Simulation summary

When rhombohedral Rh2S3 (R-3c) is calculated with DFT-r2SCAN, the magnetic moment per atom is 0.00 Bohr magnetons per atom.